First-principles data

| formula | space group | method | bulk modulus [GPa] |
|---|---|---|---|
| HfZr5N5 | C2/m | PET-OMAD-S (machine-learned potential) | 213 |